First-principles data

Formula & Symmetry & Method & Remark & Heat of formation [eV/atom] \\
\hline
ordered Co$_{2}$Si$_{0.5}$Ge$_{0.5}$ & Pmn2$_{1}$, no. 31 & DFT (PBEsol) & - & -0.4 \\
Tl2GeClBr3 & Immm & DFT (PBEsol) & - & -0.8 \\
Be8HfTa3 & Fmmm & PBEsol+SOC & - & -0.2 \\
PbHg$_{3}$S$_{2}$Se$_{2}$ & Cmm2, no. 35 & PET-MAD-S 1.6 (machine-learned potential) & - & -0.3 \\
AlIn$_{4}$N$_{3}$Sb$_{2}$ & Cm, no. 8 & hybrid DFT (HSE06) & - & 0.0 \\
GaRu$_{8}$ & I4/mmm, no. 139 & PET-OMat-S (machine-learned potential) & - & 0.0 \\
Cu$_{2}$YGeP & I4mm, no. 107 & DFT (r2SCAN) & - & -0.6 \\
IrTaGe & P$\bar{4}$2m, no. 111 & hybrid DFT (HSE06) & doubtful: it includes the strain energy of another functional's geometry & -0.5 \\
Pt$_{2}$Ge & P6$_{3}$/mmc, no. 194 & MS2 & doubtful: it includes the strain energy of another functional's geometry & -0.2 \\
In$_{2}$RbCsBr$_{4}$ & P1, no. 1 & DFT (PBEsol) & - & -1.3 \\
CoRu2Ni3GeSi5 & P4mm & DFT (PBEsol) & - & -0.5 \\
Rh$_{3}$Zr$_{2}$Y$_{2}$ & R$\bar{3}$m, no. 166 & DFT (PBEsol) & - & -0.7 \\
Ag$_{3}$LiC$_{4}$N$_{4}$S$_{4}$ & P1, no. 1 & PET-OMAD-S (machine-learned potential) & - & 0.1 \\
Ag$_{3}$K$_{2}$FrSb$_{2}$ & R$\bar{3}$m, no. 166 & DFT (r2SCAN) & - & -0.4 \\
MnScGe & P4/nmm, no. 129 & DFT (PBEsol) & - & -0.6 \\
PdPtRhW & P4mm, no. 99 & DFT (PBEsol) & - & -0.2 \\